First-principles data

compound; space group; system; method; remark; result
Ag2CdS2Se2Si; C2; uniaxially strained by +0.8% along [010]; r²SCAN; -; CBM effective mass 0.17 m₀
BaCuF6Ni; C2; -; HSE06; -; "largest local magnetic moment (spin contribution) 1.790 μB; median energy of optical transitions 17.32 eV"
Au2CdS4Sn; Pmn21; -; HSE06; -; computed minimum direct band gap 1.831 eV
CaSiH6; R-3; -; r²SCAN; -; directionally averaged hole effective mass (harmonic mean) 0.774 m₀
F5NaPb2; I4/mmm; -; rev-vdW-DF2; -; computed E_gap 4.11 eV
Fe3As; P63/mmc; -; LDA; -; computed E_gap 0.00 eV
CrMn3S6; R-3; -; MACE-MPA-0 (machine-learned potential); -; softest optical mode frequency at q = 0 (negative if unstable) 126.3 cm⁻¹
GeNi2SiTa2; Pmc21; -; MACE-MPA-0 (machine-learned potential); -; compression modulus 224 GPa
Ag2HgSeSiTe3; Cm; -; PBEsol; -; atomic volume 29.1 A^3/atom
CdMg4Se3Te2; Cm; -; r²SCAN; -; enthalpy of formation -1.18 eV per atom
Pu2Co; P-62m; +2.4% biaxial strain in the (0001) plane; r²SCAN; doubtful: it relaxed to a cell whose proportions differ from the given one's by over 8%; atomic volume 22.2 A^3/atom
MnAu2Sn; Fm-3m; +1.5% uniaxial strain along [111], other dimensions held; PBEsol; -; "mean NN distance 2.859 angstrom; shortest Mn–X distance (X in the first shell) 2.857 angstrom; maximum first-shell Mn–neighbour separation r_max 2.910 angstrom"
Co2FePd; P4/mmm; -; PBEsol; -; magnetic moment 1.61 μ_B/atom
LaPb2Ru2Sr; P4mm; -; HSE06; -; atomic volume 26.5 A^3/atom
C8H6N2S6; P21/c; under 0.5 GPa pressure; r2SCAN+D3(BJ); -; computed E_gap 0.59 eV
lead zirconate titanate 50/50; Pmm2; -0.75% (001) biaxial strain; PBEsol; -; "a-axis lattice constant 3.982 angstrom; b 7.881 angstrom; c-axis lattice parameter 4.319 angstrom; ρ 7.958 g/cm³; mean NN distance 2.032 angstrom; shortest Zr–X distance (X in the first shell) 1.964 angstrom"